DFT results

- NaMgBi (F-43m): AM05 volume 29.7 Å³/atom